Simulation summary

Zn2SeTe (P3m1), neutral Te vacancy (site 3 of 4), 48-atom cell, from the pure elements by HSE06 (remark: doubtful: it includes the strain energy of another functional's geometry) → formation energy 3.2 eV
Ga4P2AsSb (Pm), neutral Ga vacancy (next to 2 As, 1 P and 1 Sb), 32-atom cell, from the pure elements by PBEsol (remark: doubtful) → formation energy 2.0 eV
YLuSc2O6 (#146), neutral point defect V_Y, pure-element reservoirs, 40-atom supercell by r2SCAN → formation energy 13.8 eV
MgPbSn4Se6 (#10), neutral point defect V_Se (site 4 of 4), pure-element reservoirs, 24-atom supercell by MS-B86bl → formation energy 1.9 eV
InAl3As4 (#24), neutral point defect As_In, pure-element reservoirs, 32-atom supercell by SevenNet-0 (machine-learned potential) → formation energy 1.1 eV
MgSc4In3 (#51), neutral point defect V_In (site 3 of 3), pure-element reservoirs, 32-atom supercell by MS1 (remark: doubtful: it includes the strain energy of another functional's geometry) → formation energy 2.1 eV
Sc6ZrS8 (#225), neutral point defect V_Sc, pure-element reservoirs, 30-atom supercell by LDA (remark: doubtful: it includes the strain energy of another functional's geometry) → formation energy 2.5 eV
TiTa2Mo5 (#139), neutral point defect Ti_Mo (next to 8 Mo), pure-element reservoirs, 32-atom supercell by r2SCAN+SOC → formation energy 0.1 eV
Zr3Rh2AuAl3 (P-62m), neutral Au-on-Zr antisite, 27-atom cell, from the pure elements by r2SCAN+SOC (remark: doubtful: it includes the strain energy of another functional's geometry) → formation energy 1.8 eV
Sc4SbS3 (#194), neutral point defect Sc_Sb, pure-element reservoirs, 48-atom supercell by LDA (remark: doubtful: it includes the strain energy of another functional's geometry) → formation energy 2.7 eV
MnPt5P (#123), neutral point defect P_i, pure-element reservoirs, 28-atom supercell by PBEsol → formation energy 1.9 eV
Cd2HgZnSe4 (#115), neutral point defect V_Cd, pure-element reservoirs, 32-atom supercell by PET-OMAD-S+D3(BJ) (machine-learned potential) → formation energy 2.8 eV